## Al4SbAs3 (space group P-43m)
LAK results
average electron effective mass: 0.21 mₑ

## antifluorite Be2C, P-on-C substitution, 1/8 substitution
PBE+D3 results
calculated largest spacing between adjacent energy levels near the Fermi level: 1.685 eV
calculated energy separation between the highest filled and lowest empty states: 0.000 eV

## MoSi2, (001) film, about 8 Å thick
PBEsol results
N(E) within ~0.2 eV of E_F: 0.487 states/eV per atom

## HfZr3O8 (space group Pmm2), neutral O vacancy (site 5 of 6), 24-atom supercell, referenced to the pure elements
MACE-MPA-0+D3(BJ) (machine-learned potential) results
energy of formation: 5.84 eV